Simulation summary

hydrogenated amorphous silicon, with 10% H (modelled as H12Si108), reaction Si-H + CH3OH → Si-OCH3 + H2 of one molecule with one Si-H bond, at one 1.5 Å bond picked as typical, with the attacked Si bonded to H at 1.50, Si at 2.33, Si at 2.35 and Si at 2.48 Å, and the leaving H to 1 Si by PBE0-D3(BJ) on r2SCAN+rVV10 geometries (remark: a learned potential made the glass) => calculated gap of the cell at Γ (before the molecule comes) 2.23 eV, calculated gap of the cell at Γ (with the molecule beside it, before it reacts) 2.23 eV, calculated gap of the cell at Γ (in the product) 2.22 eV
amorphous SiO2 of ordinary density, built by bond switching, reaction Si-O + H2 → Si-H + H-O of one molecule with one Si-O bond, at one 1.61 Å bond picked as typical, with the attacked Si bonded to 4 O, and the leaving O to 2 Si at an angle of 146° to the bond by PBE0-D3(BJ) on r2SCAN+rVV10 geometries (remark: the glass is a bond-switching model) => calculated gap of the cell at Γ (before the molecule comes) 8.31 eV, calculated gap of the cell at Γ (with the molecule beside it, before it reacts) 8.36 eV, calculated gap of the cell at Γ (at the transition state) 7.20 eV, calculated gap of the cell at Γ (in the product) 7.96 eV